1. In4Te2SeS (R3m), Si substituting for In (site 1 of 4), 1 in 16: vdW-DF3-opt2 (remark: doubtful: it includes the strain energy of another functional's geometry) substitution energy 1.40 eV
2. Mg₂HgZnS₄ (I-42m, #121), Au-on-Zn substitution, substitution level 1/5: HLE16 net spin moment of the cell 0.998 μB, largest spin moment on one atom 0.207 μB
3. Pb2CdS2Se (I4/mmm), Ga substituting for Pb, 1 in 10: HSE06 density of states within about 0.4 eV of the Fermi level 0.155 states/eV per atom
4. Hg2Zn3S4Se (I-4m2), (100) surface, 3.9 Å film: r2SCAN+D3(BJ)-ATM+SOC (remark: doubtful: it includes the strain energy of another functional's geometry) surface energy 0.40 J/m2
5. InSn₃Bi (010) surface (P2₁/m, #11), 8.0 Å slab: MS-PBEl (remark: doubtful: the cells may differ in a second way, such as a distortion that only some of them made, so their differences needn't come from the stated change) work function 4.03 eV
6. Ti₄Ru (10-10) surface (R-3m, #166), 8.9 Å slab: PBEsol surface energy 2.45 J/m2
7. TaWC₂, (11-20)-oriented film, approximately 7 Å thick, with Mo on the outermost Ta sites: HISS work function 4.69 eV
8. UWB4 (Cmmm), Hf substituting for U, 1 in 4: r²SCAN (remark: doubtful) net spin moment of the cell 5.129 μB
9. Cu₂InAlO₄ (Pmma, #51), neutral native In interstitial, 32-site supercell: PBEsol computed gap between filled and empty levels 0.000 eV
10. RhNbSe2Te2 (Pm): LDA computed band gap 0.00 eV
11. Cs₂In₂As₂O (C2/m, #12): r²SCAN formation energy -0.94 eV/atom
12. Sr₂Pd₃ZnSi₄ (C222, #21), Cu-on-Pd substitution (4-fold site), substitution level 1/9: AM05 density of states within about 0.4 eV of the Fermi level 0.398 states/eV per atom
13. Mg₂Zn₂Sn₃HgTe₈ (C2, #5): PBEsol hole mass (harmonic mean over directions) 0.407 m_e
14. CsGdMnSe₃ (Cmcm, #63), neutral missing Cs atom, 36-site supercell: HSE06 (remark: not the ground state) computed widest gap near the Fermi level 1.754 eV, net spin moment of the cell 71 μB, largest spin moment on one atom 6.898 μB
15. BiInSe3 (Pnma), (100) surface, 9.8 Å film: PBEsol+D3(BJ) (remark: doubtful: it includes the strain energy of another functional's geometry) surface energy 0.78 J/m2
16. NbTi₅Si₆ (Immm, #71), neutral missing Ti atom (site 2 of 3), 24-atom cell, chemical potentials of the pure elements: PET-MAD-S 1.6 (machine-learned potential) formation energy 1.73 eV